At the HSE06 level, a Si atom (bonded to 1 O at 1.64 Å, 1 N at 1.71 Å and 2 Si at 2.29 to 2.34 Å; bonded to the added N; 2.5 Å into the Si from the interface) at a regular Si-Si bond with added NH (charge 0; 1.2 Å into the Si from the interface) in a stack of atomistic model 3 of SiO$_{2}$ on the (001) surface of silicon (remark: one small model of the interface) shows a Si IAO charge (ground state) of 0.94 e. At the HSE06 level, a Si atom (bonded to 4 C at 1.78 to 1.93 Å; 2.3 Å from the defect's centre; 4.4 Å into the 4H-SiC from the interface at the Si face (0001) of 4H-SiC) at a Si vacancy (charge -2; 5.8 Å into the 4H-SiC from the interface at the Si face (0001) of 4H-SiC) in a stack of SiO$_{2}$/4H-SiC stack with (0001) and (000-1) interfaces (remark: one small model of the interface) shows a Si IAO charge (ground state) of 1.16 e. According to HSE06, a Si atom (bonded to 3 O at 1.58 to 1.62 Å and 1 F at 1.70 Å; bonded to the added F; 0.2 Å into the amorphous Al2O3 from the interface) at an O vacancy with added 2 F (charge 0; 0.2 Å into the amorphous Al2O3 from the interface) in a stack of amorphous Al$_{2}$O$_{3}$/amorphous SiO$_{2}$ heterostructure (remark: one small model of the interface) has a Si IAO charge (ground state) of 1.83 e.